We ran r2SCAN+U on VK3F5 in P63/mcm, No. 193 and found that its largest atom-resolved magnetic moment is 2.26 μ_B, its saturation magnetisation μ_0M_s is 0.00 T and its energy of the lowest non-ferromagnetic order relative to the ferromagnetic state is -18 meV per magnetic atom. When FeCoCsF7 in P4mm, No. 99 is calculated with r2SCAN+U, the volumetric mass density is 4.06 g/cc. We ran DFT (PBE) on Ni2CoF6 in P312 and found that its E_form is -1.7 eV/atom. We ran DFT (r2SCAN) on MnLaO3 in Imma, No. 74 and found that its net spin moment is 0.8 μB per atom. We ran DFT (r2SCAN) on ReCuO4 in I-4, No. 82 and found that its volumetric mass density is 3.80 g/cc, its E_hull (compound itself excluded from the hull) is 37 meV per atom and its cohesive energy of the solid is 5.20 eV/atom. Experiment gives ReCuO4 (phase not stated) a density of 5.7 g/cm³. When CoB in P213, No. 198 is calculated with DFT (PBE), the E_form is -0.1 eV/atom. When SnPtS in Pca21, No. 29 is calculated with DFT (r2SCAN), the K_0 is 126 GPa. When Eu6TeO12 in R-3, No. 148 is calculated with DFT (r2SCAN), the volume is 14 Å3/atom. We ran r2SCAN+U on TcCoO4 in C2/m, No. 12 and found that its K_0 is 182 GPa. When ScNbCo2Sb2 in Cm is calculated with DFT (PBE), the net spin moment is 0.0 μB per atom. We ran DD-r2SCANH with spin-orbit coupling on AlKICl3 in P212121, No. 19 and found that its lowest direct band-to-band transition energy minus band gap in DD-r2SCANH is 0.02 eV. We ran hybrid DFT (HSE06) on K3As7 in P-3, No. 147 and found that its computed minimum direct band gap is 2.38 eV. We ran DFT (r2SCAN) on Ti6Sb2N in P-3m1, No. 164 and found that its volumetric mass density is 6.29 g/cc, its cohesive energy of the solid is 5.03 eV/atom and its N(E_F) is 0.945 per eV per atom. We ran DFT (r2SCAN) on CdLa2O2Se2 in P42/nmc, No. 137 and found that its valence-band-edge weight projected onto oxygen p orbitals is 6 %. We ran DFT (r2SCAN) on Co2K5S6 in C2/m, No. 12 and found that its volume is 29 Å3/atom. When BiCaI3 in P21/m, No. 11 is calculated with r2SCAN+rVV10, the E_form is -1.2 eV/atom. We ran DFT (r2SCAN) on Pt5Si2 in I4/m and found that its E_form is -0.7 eV/atom. We ran DFT (r2SCAN) on Zr2Al3C4 in P63/mmc and found that its volumetric mass density is 4.79 g/cc, its E_hull (compound itself excluded from the hull) is -8 meV per atom, its cohesive energy of the solid is 6.45 eV/atom and its N(E_F) is 0.10 per eV per atom. In experiments on Zr2Al3C4 (P63mc), the density is 4.73 g/cm³ (ceramic). We ran DFT (r2SCAN) on Nb3Zr2Si4 in Pnma, No. 62 and found that its volumetric mass density is 6.34 g/cc, its E_hull (compound itself excluded from the hull) is 11 meV per atom, its cohesive energy of the solid is 6.40 eV/atom and its N(E_F) is 0.37 per eV per atom. When Sr9P5N12 in C2/m is calculated with hybrid DFT (HSE06), the computed bandgap energy is 1.8 eV. When K2LiCoBr6 in P-3m1 is calculated with r2SCAN+rVV10, the E_form is -1.3 eV/atom. When PbCa2I6 in P-3m1, No. 164 is calculated with hybrid DFT (HSE06), the computed minimum direct band gap is 3.34 eV. We ran DFT (r2SCAN) on Cu2TlF5 in C2/c, No. 15 and found that its computed minimum direct band gap is 1.39 eV. When CuMgTb in P-62m, No. 189 is calculated with DFT (PBE), the modulus of rigidity (G) is 19 GPa and the tensile modulus is 53 GPa.